{"formula": "SiGe", "sg": "Amm2", "case": "+2.4% biaxial strain in the (100) plane, other dimensions held", "xc": "PET-MAD-S 1.6 (machine-learned potential)", "energy relative to the unstrained cell [meV/atom]": 14.23, "mean in-plane stress, positive in tension [GPa]": 4.165}
{"formula": "CrVCl₆", "case": "two-dimensional crystal, +1% in-plane uniaxial strain perpendicular to the shortest lattice vector", "xc": "DFT (PBE)", "remark": "doubtful: the cells may differ in a second way, such as a distortion that only some of them made, so their differences needn't come from the stated change", "energy relative to the unstrained cell [meV/atom]": -3.470, "uniaxial stress, positive in tension [N/m]": 0.399}
{"formula": "Sn₂GeTe₃", "sg": "#164", "case": "under biaxial strain of +2% in the (112̄0) plane", "xc": "DFT (PBE)", "remark": "doubtful", "energy relative to the unstrained cell [meV/atom]": 6.826}
{"formula": "AlGaO₃", "sg": "#155", "case": "under biaxial strain of -3.6% in the (101̄0) plane", "xc": "MACE-MPA-0 (machine-learned potential)", "energy relative to the unstrained cell [meV/atom]": 32.12, "mean in-plane stress, positive in tension [GPa]": -15.76}
{"formula": "rutile TiO₂", "case": "under biaxial strain of -0.75% in the (100) plane", "xc": "DFT (PBE)", "energy relative to the unstrained cell [meV/atom]": 1.210, "mean in-plane stress, positive in tension [GPa]": -2.392}
{"formula": "Zn3S2Se", "sg": "P3m1", "case": "-4.5% biaxial strain in the (0001) plane", "xc": "PET-MAD-S 1.6 (machine-learned potential)", "energy relative to the unstrained cell [meV/atom]": 40.50, "mean in-plane stress, positive in tension [GPa]": -7.401}
{"formula": "CoFe₂Mn", "sg": "#65", "case": "+4.5% (100) biaxial strain, out-of-plane dimension fixed", "xc": "PET-OMat-S (machine-learned potential)", "energy relative to the unstrained cell [meV/atom]": 51.20, "mean in-plane stress, positive in tension [GPa]": 14.99}
{"formula": "MoSTe", "case": "two-dimensional crystal, isotropic in-plane strain of -2%", "xc": "Stillinger-Weber (force field)", "energy relative to the unstrained cell [meV/atom]": 8.593, "mean in-plane stress, positive in tension [N/m]": -2.200}
{"formula": "Al₂ScYN₄", "sg": "#25", "case": "under biaxial strain of -0.75% in the (100) plane", "xc": "PET-OMAD-S (machine-learned potential)", "energy relative to the unstrained cell [meV/atom]": 1.904, "mean in-plane stress, positive in tension [GPa]": -3.894}
{"formula": "tetragonal ZrO₂", "case": "+3.38% [110]/[001] shear strain", "xc": "DFT (PBEsol)", "energy relative to the unstrained cell [meV/atom]": 1.272, "shear stress [GPa]": 1.089}
{"formula": "GaInS₃", "sg": "#161", "case": "under biaxial strain of +3% in the (0001) plane", "xc": "SevenNet-l3i5+D3(BJ) (machine-learned potential)", "energy relative to the unstrained cell [meV/atom]": 18.26, "mean in-plane stress, positive in tension [GPa]": 4.553}
{"formula": "Mo₂WNbTa₂", "sg": "#35", "case": "+1% (100) biaxial strain, out-of-plane dimension fixed", "xc": "SevenNet-l3i5 (machine-learned potential)", "energy relative to the unstrained cell [meV/atom]": 5.276, "mean in-plane stress, positive in tension [GPa]": 4.830}
{"formula": "ZrI₄", "sg": "#15", "case": "under biaxial strain of -1.5% in the (001) plane", "xc": "PET-OMAD-S+D3(BJ) (machine-learned potential)", "energy relative to the unstrained cell [meV/atom]": 1.973, "mean in-plane stress, positive in tension [GPa]": -0.651}
{"formula": "WNbSi₄", "sg": "#38", "case": "under biaxial strain of +1.2% in the (010) plane", "xc": "DFT (PBEsol)", "remark": "doubtful", "energy relative to the unstrained cell [meV/atom]": 3.926}
{"formula": "Ti₂S₃Se", "sg": "#156", "case": "+1.5% (0001) biaxial strain, out-of-plane dimension fixed", "xc": "rev-vdW-DF2", "energy relative to the unstrained cell [meV/atom]": 3.533, "mean in-plane stress, positive in tension [GPa]": 2.221}
{"formula": "Ba2SrTi3O9", "sg": "Pmm2", "case": "-2.4% uniaxial strain along [001]", "xc": "DFT (PBE)", "energy relative to the unstrained cell [meV/atom]": 1.808, "uniaxial stress, positive in tension [GPa]": -1.785}
{"formula": "PdAu", "sg": "R-3m", "case": "+1% biaxial strain in the (0001) plane, other dimensions held", "xc": "EAM (force field)", "energy relative to the unstrained cell [meV/atom]": 3.662, "mean in-plane stress, positive in tension [GPa]": 3.599}
{"formula": "SnHfS₂Te₂", "case": "two-dimensional crystal, -3% in-plane uniaxial strain perpendicular to the shortest lattice vector", "xc": "DFT (PBEsol)", "remark": "doubtful", "energy relative to the unstrained cell [meV/atom]": 6.315}
{"formula": "InCu₂ScO₄", "sg": "#12", "case": "under biaxial strain of -4.5% in the (010) plane", "xc": "SevenNet-l3i5 (machine-learned potential)", "energy relative to the unstrained cell [meV/atom]": 48.49, "mean in-plane stress, positive in tension [GPa]": -12.98}
{"formula": "body-centered tetragonal ZnO", "case": "+1% (001) biaxial strain, out-of-plane dimension fixed", "xc": "PET-OMAD-S (machine-learned potential)", "energy relative to the unstrained cell [meV/atom]": 1.943, "mean in-plane stress, positive in tension [GPa]": 2.475}
{"formula": "ZnMgSe₂", "sg": "#156", "case": "under biaxial strain of -0.8% in the (0001) plane", "xc": "DFT (PBEsol)", "energy relative to the unstrained cell [meV/atom]": 1.049, "mean in-plane stress, positive in tension [GPa]": -0.804}
{"formula": "SnTiMg₂O₆", "sg": "#146", "case": "under biaxial strain of -2.4% in the (101̄0) plane", "xc": "rigid-ion Morse (force field)", "energy relative to the unstrained cell [meV/atom]": 11.78, "mean in-plane stress, positive in tension [GPa]": -7.344}
{"formula": "NiPdGe₂", "sg": "#11", "case": "under biaxial strain of -1% in the (001) plane", "xc": "PET-MAD-S 1.6 (machine-learned potential)", "energy relative to the unstrained cell [meV/atom]": 1.681, "mean in-plane stress, positive in tension [GPa]": -1.843}
{"formula": "AlGaInP₃", "sg": "#44", "case": "under biaxial strain of +1% in the (001) plane", "xc": "GFN1-xTB (tight binding)", "energy relative to the unstrained cell [meV/atom]": 1.327, "mean in-plane stress, positive in tension [GPa]": 0.905}